Simulation summary

With r2SCAN+rVV10, we obtain for CrIrTe in Amm2 a formation energy of -0.22 eV per atom.

Calculations on C14H10N6 in P-1 with r2SCAN+rVV10 yield a formation energy of 0.10 eV per atom.

With DFT (r2SCAN), we obtain for ScRhO3 in P21/c a formation energy of -2.37 eV per atom.

Calculations on ZnCoSi2O6 in C2/c with r2SCAN+U yield a formation energy of -2.47 eV per atom.

With DFT (r2SCAN), we obtain for K3Hg2PtO6 in C2/m a formation energy of -0.94 eV per atom.

Calculations on Hf2In3 in P4/m with DFT (r2SCAN) yield a formation energy of -0.25 eV per atom.

Calculations on LaMgCu in P-62m with DFT (r2SCAN) yield a formation energy of -0.16 eV per atom.

Calculations on ZrAgAu in P21/m with DFT (r2SCAN) yield a formation energy of -0.37 eV per atom.

With DFT (r2SCAN), we obtain for TiTaZn2 in P4/mmm a formation energy of -0.15 eV per atom.

With r2SCAN+U, we obtain for NiFe(PO4)2 in R3 a formation energy of -1.97 eV per atom.

With DFT (r2SCAN), we obtain for BaSc(AsO4)2 in C2/m a formation energy of -2.17 eV per atom.

With DFT (r2SCAN), we obtain for Yb2WO6 in P2/c a formation energy of -3.07 eV per atom.

With DFT (r2SCAN), we obtain for CaAgAs in P4/nmm a formation energy of -0.85 eV per atom.

Calculations on CaLa2In2 in P4/mbm with DFT (r2SCAN) yield a formation energy of -0.56 eV per atom.

With DFT (r2SCAN), we obtain for CaPd3Al2 in P6/mmm a formation energy of -0.87 eV per atom.

With DFT (r2SCAN), we obtain for Na2BiAcF8 in Pmmm a formation energy of -3.36 eV per atom.